compound & case & method & expectation value of S² (0.125 Å apart) & expectation value of S² (0.15 Å apart) & expectation value of S² (0.2 Å apart) & expectation value of S² (0.25 Å apart) & expectation value of S² (0.3 Å apart) & expectation value of S² (0.35 Å apart) \\
\hline
O–Mn pair (neutral atoms, isolated) & lowest electronic state found, unrestricted calculation & scalar-relativistic r²SCAN & 3.75 & 3.75 & 0.81 & 0.78 & 0.78 & 0.79 \\